DFT results

melt-quenched amorphous As₅₁Se₄₉ by a learned potential → atomic number density 33.57 atoms/nm³, average coordination number Z 2.518